DFT results

Calculations on the reaction O-Mo(NtBu)2(NMe2)* + H → O-Mo(NtBu)2* + HNMe2 (ligand's removal by a hydrogen atom; following O-H* + Mo(NtBu)2(NMe2)2 → O-Mo(NtBu)2(NMe2)* + HNMe2; the grafted Mo is bonded to one O of the surface) on α-cristobalite SiO2(101) with 4.9 single silanols per nm² (1.63 nm² cell) with r²SCAN+rVV10 (remark: not checked against measurements; the surface has already gained unpaired spins) yield an adsorption energy before reaction (negative if bound) of -1.00 eV.
Calculations on MoO2Cl2 adsorbed on amorphous InGaZnO4 with 6.9 OH per 100 Å² of surface (cell footprint 1.16 nm²) with r²SCAN+rVV10 (remark: not checked against measurements; one patch of a glass that a learned potential made; the adsorbed molecule has a nearly broken bond; the slab has a lower form) yield a molecular adsorption energy (negative if bound) of -2.09 eV.